Crystal & System & Method & Remark & Result \\
\hline
the reaction CHCHCHC* → CHCHC* + CH* on Ru(0001) & - & optB88-vdW//rev-vdW-DF2 & the same calculation in rev-vdW-DF2 missed its lab check & transition-state energy relative to the adsorbed reactant 0.85 eV \\
Ruddlesden-Popper-type Sr2TiO4 & (001) film at 0% biaxial strain, space group I4/mmm, the ideal Ruddlesden-Popper cell's axes a ≤ b & PBEsol on r²SCAN+rVV10 geometries & not checked against measurements & mean Z*aa(Sr) 2.38 e; mean Sr BEC along b 2.38 e; average c-axis Born charge of strontium 2.71 e; mean Z*aa(Ti) 7.02 e; mean Ti BEC along b 7.02 e; average c-axis Born charge of titanium 5.15 e \\